When NSbSe [P21/c] is calculated with rVV10, the theoretical density is 3.744 g/cm^3, the average distance from each atom to its closest neighbor is 2.107 Å, the lattice constant b is 4.804 Å, the c is 9.293 Å, the β angle of the conventional unit cell is 98.41 degrees and the mean nearest-neighbour (NN) distance of selenium for a coordination number of 2 is 2.660 Å.
When MgO2Sr [I41/amd] is calculated with DFT (r2SCAN), the theoretical density is 4.412 g/cm^3, the average distance from each atom to its closest neighbor is 2.132 Å, the a-axis length is 4.876 Å, the c is 9.113 Å and the mean nearest-neighbour (NN) distance of magnesium for a coordination number of 6 is 2.309 Å.
When AuPd2Sn [I-4m2] is calculated with DFT (r2SCAN), the theoretical density is 13.01 g/cm^3, the average distance from each atom to its closest neighbor is 2.819 Å, the a-axis length is 3.986 Å, the c is 8.488 Å and the average distance from the Pd site to its 12 nearest neighbors is 2.881 Å.
We ran hybrid DFT (HSE06) on AsCu6N [Fm-3m] and found that its theoretical density is 5.250 g/cm^3, its average distance from each atom to its closest neighbor is 1.962 Å, its a-axis length is 8.410 Å, its mean nearest-neighbour (NN) distance of nitrogen for a coordination number of 6 is 1.915 Å and its mean nearest-neighbour (NN) distance of arsenic for a coordination number of 6 is 2.290 Å.
When MoTi2 [Fmmm] is calculated with DFT (r2SCAN), the theoretical density is 6.452 g/cm^3, the average distance from each atom to its closest neighbor is 2.572 Å, the a-axis length is 3.172 Å, the lattice constant b is 4.820 Å, the c is 12.91 Å and the average distance from the Ti site to its 14 nearest neighbors is 2.992 Å.
When AuCuPd4Sn2 [Amm2] is calculated with DFT (r2SCAN), the theoretical density is 11.86 g/cm^3, the average distance from each atom to its closest neighbor is 2.757 Å, the a-axis length is 4.619 Å, the lattice constant b is 5.823 Å, the c is 9.616 Å and the average distance from the Pd site to its 12 nearest neighbors is 2.843 Å.
We ran DFT (r2SCAN) on Ag2HgSiTe4 [I-42m] and found that its theoretical density is 6.271 g/cm^3, its average distance from each atom to its closest neighbor is 2.643 Å, its a-axis length is 6.323 Å, its c is 12.65 Å and its average distance from the Hg site to its 4 nearest neighbors is 2.891 Å.
When ordered CdS0.2Te0.8 [Imm2] is calculated with DFT (r2SCAN), the theoretical density is 5.554 g/cm^3, the average distance from each atom to its closest neighbor is 2.722 Å, the a-axis length is 4.540 Å, the lattice constant b is 22.77 Å, the c is 6.390 Å and the average distance from the Cd site to its 4 nearest neighbors is 2.783 Å.